Computed values

Within GGA-PBEsol, Al2PBi in R3m is found to have a shear modulus (Hill average) of 29.12 GPa, a Young's modulus (Hill average) of 74.79 GPa, an elastic constant C11 of 99.75 GPa, an elastic constant C12 of 38.95 GPa, an elastic constant C13 of 31.29 GPa and an elastic constant C33 of 117.9 GPa. Within PET-OMat-S (machine-learned potential), ordered Cd0.5Hg0.5Se in R3m is found to have a shear modulus (Hill average) of 14.45 GPa, a Young's modulus (Hill average) of 38.96 GPa, an elastic constant C11 of 66.93 GPa, an elastic constant C12 of 32.91 GPa, an elastic constant C13 of 28.34 GPa and an elastic constant C33 of 70.70 GPa. ordered KHg0.5Zn0.5As in P-6m2 was studied in GGA-PBEsol, where its shear modulus (Hill average) equals 19.33 GPa, its Young's modulus (Hill average) equals 48.17 GPa, its elastic constant C11 equals 92.79 GPa, its elastic constant C12 equals 40.15 GPa, its elastic constant C13 equals 9.15 GPa and its elastic constant C33 equals 32.78 GPa. Ag2MnSnS4 in I-42m was studied in MACE-MPA-0 (machine-learned potential), where its shear modulus (Hill average) equals 13.05 GPa, its Young's modulus (Hill average) equals 36.12 GPa, its elastic constant C11 equals 61.37 GPa, its elastic constant C12 equals 49.31 GPa, its elastic constant C13 equals 46.51 GPa and its elastic constant C33 equals 59.39 GPa. Ta2Nb3P5 in C2/m was studied in SevenNet-l3i5 (machine-learned potential), where its shear modulus (Hill average) equals 32.75 GPa, its Young's modulus (Hill average) equals 91.39 GPa, its Poisson's ratio (Hill average) equals 0.395, its longitudinal speed of sound in a polycrystal equals 4.831 km/s, its transverse speed of sound in a polycrystal equals 2.011 km/s and its elastic Debye temperature equals 267.1 K. ordered Sc0.5Ga0.5N in R-3m was studied in PET-OMAD-S (machine-learned potential), where its shear modulus (Hill average) equals 97.45 GPa, its Young's modulus (Hill average) equals 254.6 GPa, its elastic constant C11 equals 424.5 GPa, its elastic constant C12 equals 143.2 GPa, its elastic constant C13 equals 106.8 GPa and its elastic constant C33 equals 412.9 GPa. Within PET-MAD-S 1.6 (machine-learned potential), ordered W0.125Mo0.875 in P2/m is found to have a shear modulus (Hill average) of 102.3 GPa and a Young's modulus (Hill average) of 258.0 GPa. Within GGA-PBEsol, Y3Sc4AlN8 in Pmmm is found to have a shear modulus (Hill average) of 136.3 GPa and a Young's modulus (Hill average) of 330.7 GPa. When ZnO (P63mc) is measured, the shear modulus is 47 GPa and the Young's modulus is 123 GPa (298 K, isotropic average from single-crystal elastic constants). Within PBE+D3(BJ), ZnO in P42/mnm is found to have a shear modulus (Hill average) of 31.26 GPa, a Young's modulus (Hill average) of 86.53 GPa and an energy relative to the zinc blende structure of 27.22 meV/atom. Within SevenNet-l3i5 (machine-learned potential), Ba3ZrPbSnO9 in Amm2 is found to have a shear modulus (Hill average) of 77.52 GPa and a Young's modulus (Hill average) of 194.1 GPa. Within GGA-PBEsol, ZrSiSe (zirconium silicon selenide) in P4/nmm is found to have a shear modulus (Hill average) of 80.56 GPa, a Young's modulus (Hill average) of 196.7 GPa, an elastic constant C11 of 235.1 GPa, an elastic constant C12 of 73.78 GPa, an elastic constant C13 of 80.74 GPa and an elastic constant C33 of 143.6 GPa. Within MACE-MPA-0 (machine-learned potential), ordered Mg0.75Zn0.25O in P4/mmm is found to have a shear modulus (Hill average) of 97.55 GPa, a Young's modulus (Hill average) of 241.7 GPa, an energy relative to the P3m1 structure of -26.94 meV/atom, a Poisson's ratio (Hill average) of 0.239, a longitudinal speed of sound in a polycrystal of 8.147 km/s and a transverse speed of sound in a polycrystal of 4.771 km/s.